First-principles data

compound  symmetry  method  mass density [g/cm³]  ⟨dNN⟩ [Å]  length of lattice vector a [Å]  unit cell dimension c [Å]  mean interatomic distance between barium and its 12 nearest neighbouring atoms [Å]
barium titanium ruthenium oxide (Ba2TiRuO6)  P4/mmm  DFT-PBE  6.576  2.174  4.024  8.103  2.852